Simulation summary

[r2SCAN meta-GGA] InGaZnO4 in a low-density amorphous state at 5.53 g/cm³, In atom (with a share of the trapped electrons; neighbours O at 2.13, 2.14 and 2.53 Å; nearest metal Ga at 2.77 Å; 3.12 Å from the defect) at interstitial H (charge -1; as a hydroxyl; nearest metals Ga at 2.4 Å, Zn at 2.5 Å, In at 3.1 Å, Ga at 3.4 Å and Zn at 3.6 Å) (remark: such values missed their lab check, which had only other elements; a learned potential made the glass; metals trap two of the electrons, and in HSE06 such forms are almost never as stable as charge +1; includes a lasting rearrangement of the glass): C_Q(¹¹⁵In) = 380 MHz, EFG asymmetry parameter η = 0.65
[HSE06 on r²SCAN geometries] amorphous In-Ga-Zn-O (In:Ga:Zn = 2:1:1), In atom (bonded to 6 O at 2.10 to 2.55 Å), melt-quench model no. 5, without defects (remark: such values missed their lab check, which had only other elements; a learned potential made the glass): C_Q(¹¹⁵In) = -105 MHz